Calculated properties

Q: What does optB88-vdW//rev-vdW-DF2 give for AlH(N(CH3)3) adsorbed on Al/Ni-terminated NiAl(110) (remark: the same calculation in rev-vdW-DF2 missed its lab check)?
A: The formation energy (reference phases: Al(s), CH4(g), NH3(g), H2(g)) is 0.99 eV.

Task: estimate the r2SCAN+rVV10 result for one HCl molecule in organosilicate glass (SiCOH) with one methyl group to each Si (modelled as Si22C22O33H66) (remark: not checked against measurements; the glass is a bond-switching model; in some cells a lower path may be missing, or the top is approximate, as no saddle converged, or one of the path's saddles is unconfirmed, so the barrier may be too low).
Answer: gas permeation barrier, taken as the maximum insertion energy along the easiest path through the glass with respect to the free gas (median of 5 supercells) 0.03 eV, E_perm incl. ZPE (top of easiest path through the glass vs. free gas, median of 5 cells) 0.08 eV, median percolation barrier for diffusion through 5 glass cells, each measured from its deepest site 0.51 eV and migration energy E_m including zero-point energy (highest point of the easiest path across the glass, relative to the most stable site, 5-cell median) 0.51 eV

Task: estimate the HSE06 on r2SCAN geometries result for an O atom (bonded to 4 In; 3.29 Å from the defect) at an O vacancy holding two H (charge +2; as one H on metal and a hydroxyl; the missing O was bonded to 4 In; nearest metals In at 2.1 Å, In at 2.2 Å, In at 2.3 Å, In at 2.6 Å and In at 3.6 Å) in amorphous indium gallium oxide with an atomic In:Ga ratio of 2:1 (remark: such values missed their lab check; a learned potential made the glass).
Answer: oxygen-17 quadrupolar coupling C_Q -2.37 MHz

Q: What does r2SCAN+rVV10 give for N vacancy filled by CH in a freestanding h-BN monolayer?
A: The q at E_F = E_VBM + E_g/2 is 0.00 e.

Task: estimate the r2SCAN result for a chlorine interstitial defect in 4H-SiC (at the global minimum of its migration energy profile) (remark: a rival form or path lies close; not checked against measurements).
Answer: lowest diagonal component of the elastic dipole tensor in its principal axes, for charge state -1 and a Fermi level at the valence band edge (positive if it swells the crystal) 17.5 eV, middle of the three eigenvalues of the elastic dipole P, charge state q = -1, Fermi level pinned at the VBM, P > 0 for expansion 20.2 eV and maximum eigenvalue of the elastic dipole tensor P_ij for q = -1 and E_F = E_VBM (positive = expansive) 45.3 eV

Q: What does r2SCAN+rVV10 give for the etch step *WOF + *F → WOF2(g) (the W is an adatom, and takes F from the terrace) on (110) surface of tungsten carrying 3.5 F per nm² on the terrace (A = 1.13 nm² per surface cell) (remark: not checked against measurements)?
A: The surface reaction energy before product desorption is 0.55 eV.

Task: estimate the r2SCAN+rVV10 result for Co2/Al(111) (lowest-energy geometry found, no chemical reaction with the support) (remark: this method missed its lab check; the reference is hcp Co, though this method puts fcc lower).
Answer: energy per atom relative to the bulk metal 1.41 eV

Task: estimate the optB88-vdW//rev-vdW-DF2 result for the surface reaction N2H4(ads) + Cl(ads) → NH2NH(ads) + HCl(ads) on Mo(110) bearing 8.9 preadsorbed Cl per nm² (lateral cell area: 1.12 nm²) (remark: not checked against measurements; the layer rearranges into a higher form than its reference, and a lower one may exist).
Answer: ΔE of reaction with adsorbates at infinite separation 0.11 eV

Q: What does PBEsol give for Pca2_1 ZrO2:(Gd,Ga) with 6.25% Gd and 6.25% Ga on the cation sublattice and 3.12% charge-compensating V_O on the O sublattice (zero stress, single Zr28Gd2Ga2O62 SQS, single domain, axis 1 ∥ long axis, axis 3 ∥ P (fluorite reference)) (remark: not checked against measurements; uncertain, as one strain is very soft)?
A: The 31 component of the piezoelectric strain tensor d is 6.2 pm/V, the 32 component of the piezoelectric strain tensor d is -7.8 pm/V, the 15 component of the piezoelectric strain tensor d is 7.2 pm/V and the 24 component of the piezoelectric strain tensor d is 16.8 pm/V.

Q: What does r2SCAN give for a native oxygen interstitial paired with a native oxygen interstitial in cubic Y2O3 (net charge -2 e)?
A: The Bader partial charge q on one yttrium atom lying 0.8 Å from the defect center is 2.20 e, the Bader partial charge q on one oxygen atom lying 1.7 Å from the defect center is -0.78 e, the Bader partial charge q on one oxygen atom lying 1.9 Å from the defect center is -1.44 e, the Bader partial charge q on one oxygen atom lying 2.5 Å from the defect center is -1.44 e, the O QTAIM charge (single atom, 2.8 Å from the defect centre, lower-valued of 2 site types there) is -1.40 e and the Bader charge of one O atom 2.8 Å from the defect center (higher value of the 2 types at that distance) is -0.78 e.

Q: What does r2SCAN ΔSCF on r2SCAN+rVV10 geometries give for an O atom (in O3Ru; bonded to Ru, and to 2 Si of the surface; one of 2 alike) of reacted RuO4 (split into O2Ru (on Si) and 2 × O (on Si)) on silicon (100) surface (2×1) whose dimers each carry one hydrogen atom and one OH group, with all the groups on the same side of the row (adsorbate coverage of 0.85 per nm²) (remark: its lab check passed, but had no case like this; other products may be lower)?
A: The E_B(O 1s) (adsorbate-free surface E_vac = 0, calibrated to one experimental line) is 535.99 eV.

Q: What does r2SCAN give for an O atom (bonded to 3 In and 1 Zn; 3.63 Å from the defect) at an O vacancy holding one H (charge +1; as H on metal; the missing O was bonded to 1 In and 3 Zn; nearest metals Zn at 2.0 Å, In at 2.1 Å, Zn at 2.4 Å, Zn at 2.5 Å and Zn at 3.4 Å) in amorphous phase of In-Ga-Zn-O with 3:1:2 cation stoichiometry (remark: such values missed their lab check; a learned potential made the glass)?
A: The oxygen-17 quadrupolar coupling C_Q is 1.19 MHz and the asymmetry parameter of the nuclear quadrupole interaction is 0.81.

Q: What does r2SCAN + Boltzmann transport (3- and 4-phonon and isotope scattering) give for gallium nitride (GaN) (remark: only informally compared with measurements)?
A: The lattice thermal conductivity perpendicular to the c axis at room temperature is 240 W/(m K) and the c-axis lattice thermal conductivity κ_L at room temperature is 241 W/(m K).
When it is measured, the thermal conductivity is 225 W/(m K) (wurtzite, along c, low defect density, natural isotopes).

Task: estimate the DD-PBE0 on HSE06 geometries result for lanthanum substituting for hafnium paired with an oxygen vacancy in baddeleyite-type HfO2 (charge -2, spin 1/2, on the O site with 3 Hf at a mean 2.08 Å, about C1 symmetry, nucleus: Hf with 7 O at 2.05 to 2.24 Å, 3.53 Å from the atom with the most spin).
Answer: local spin population from Voronoi analysis 0.007 electrons

Task: estimate the ωB97X-D3(BJ) result for the gas-phase oxidative-addition TS for RuH2(PF3)3 + H2 → RuH4(PF3)3 (step 2 of the 2-step path with 2S+1 = 1).
Answer: d(H–H) of the breaking bond 1.60 Å, Mayer BO for the H-H bond that undergoes cleavage 0.12, r(Ru–H) for the shorter of the bonds formed in the reaction 1.61 Å, Ru-H Mayer index, shorter of the reaction's new bonds 0.80, Ru–H bond length (longer bond formed by the reaction) 1.62 Å and Mayer bond order of the longer Ru-H bond formed in the reaction 0.76

Task: estimate the LDA result for Gd-doped m-Hf0.5Zr0.5O2 (P21/c), 6.25 cat% Gd, with 1.56% compensating O vacancies (polar-phase (001) in-plane lattice, ε_∥ = -2%, this phase in its lowest-energy epitaxial orientation, single quasirandom Hf15Zr15Gd2O63 supercell) (remark: not checked against measurements).
Answer: tr(ε^S)/3 (static, relative) 17.4, static permittivity normal to the film at fixed strain, with its long axis along the film's normal and its twofold axis in the film's plane 15.1, mean electronic dielectric constant 5.10, smallest principal value of ε_r^S (static) 14.9, intermediate principal static dielectric constant (strain-clamped) 18.1 and maximum principal value of the clamped static dielectric tensor (constant strain) 19.2

Task: estimate the HSE06 ΔSCF on r2SCAN+rVV10 geometries result for an N atom (in C9H24HfN3; bonded to 2 C and Hf; accepting an H bond from N) of the adsorbed product of the step N-H* + Hf(NEtMe)4 → N-Hf(NEtMe)3* + HNEtMe on (101) facet of SiO2 in the α-cristobalite phase capped with 4.9 NH2 per nm² (adsorbate coverage of 0.61 per nm²) (remark: not checked against measurements; one of several forms of this termination; the surface is metastable, as it has a lower form; the product may have lower forms).
Answer: nitrogen 1s core-level shift (CLS) from the N site with 2 C and one Hf as nearest neighbours in an isolated Hf(NEtMe)4 molecule -0.76 eV

Q: What does r2SCAN+rVV10//rev-vdW-DF2 give for SiH2Cl adsorbed on Co/Si-terminated CoSi(100) precovered with 20.5 Co per nm² (1.17 nm² cell) (remark: the same calculation in rev-vdW-DF2 missed its lab check on clean surfaces; the energy of spin polarization is rev-vdW-DF2's; an adsorbed state may be short-lived; the slab's lower magnetic state isn't used)?
A: The reaction energy to form it from the gases SiH4, HCl and H2 is -3.56 eV.

Q: What does r2SCAN-D4//ωB97X-D3(BJ) give for the gas-phase EI fragmentation pathway SiH(OH)3 + e⁻ → Si(OH)3 + H⁺ + 2e⁻ (remark: not checked against measurements)?
A: The minimum energy thermochemically required for the reaction at 0 K is 17.49 eV.

Q: What does scalar-relativistic MP2 give for a pair of neutral Ne and Mg atoms in vacuum (lowest-lying state found, measured from the free-atom dissociation limit) (remark: not checked against measurements)?
A: The interaction energy at a separation of 2.4 Å is 0.362 eV, the interaction energy at a separation of 2.6 Å is 0.235 eV, the interaction energy at a separation of 2.8 Å is 0.147 eV, the interaction energy at a separation of 3 Å is 0.089 eV and the interaction energy at a separation of 3.25 Å is 0.045 eV.

Task: estimate the RPBE//rev-vdW-DF2 result for the reaction 3/2 RuSi(s) + Ru(tmm)(CO)3(g) → 3/2 SiO2(s) + 5/2 Ru(s) + 11/2 C(s) + 3/2 CH4(g) (tmm: trimethylenemethane) (remark: this method missed its lab check, putting depositions too far uphill).
Answer: ΔE_rxn (electronic) -6.60 eV, reaction free energy at 200 °C with each gas at 1 bar -6.11 eV, reaction free energy at 300 °C with each gas at 1 bar -6.01 eV and reaction free energy at 400 °C with each gas at 1 bar -5.91 eV

Q: What does r2SCAN with a full core hole give for an O atom (neighbours Zn at 1.97 Å (which has 4 O), In at 2.13 Å (5 O), In at 2.19 Å (5 O), In at 2.22 Å (5 O)) in amorphous In-Ga-Zn oxide (In:Ga:Zn = 2:1:1) (defect-free, quenched sample 1, 1 eV broadening, energy scale calibrated to ZnO's measured peak) (remark: not checked against measurements; a learned potential made the glass)?
A: The O K-edge σ_abs at peak 1 of 2 is 1.16 Mb and the O K-edge absorption cross section at the 2nd of 2 peaks is 0.99 Mb.

Q: What does r2SCAN give for ZrO2:Gd (Pca2₁, 6.25% cation-site substitution, 1.56% of O sites vacant for charge balance) ((001) thin film, in-plane biaxial strain -1%, one Zr30Gd2O63 quasirandom supercell, homogeneous ferroelectric switching with the path passing through the tetragonal polymorph) (remark: not checked against measurements)?
A: The transition-state energy for polarization switching, relative to the initial polar state is 29.2 meV per formula unit, the total energy change on polarization reversal with the dopant configuration frozen is 17.6 meV per formula unit and the spontaneous polarisation along c, taken as half the switched charge is 48.9 μC/cm2.

Q: What does HSE06 (partly with r2SCAN force constants) + T-matrix and Boltzmann transport give for a substitutional nitrogen atom in cubic C [Fd-3m] (charge state -1, free-carrier scattering neglected, defect concentration 1 × 10²⁰ cm⁻³) (remark: the same calculation in r2SCAN missed its lab check on dopants that give free carriers; from a small supercell, whose images affect the defect strongly)?
A: The average defect scattering rate of 4 THz phonons from mass contrast alone is 0.0011 ns⁻¹, the average defect scattering rate of 6 THz phonons from mass contrast alone is 0.0060 ns⁻¹, the average defect scattering rate of 8 THz phonons from mass contrast alone is 0.021 ns⁻¹, the average defect scattering rate of 12 THz phonons from mass contrast alone is 0.14 ns⁻¹, the average defect scattering rate of 16 THz phonons from mass contrast alone is 0.76 ns⁻¹ and the average defect scattering rate of 24 THz phonons from mass contrast alone is 2.7 ns⁻¹.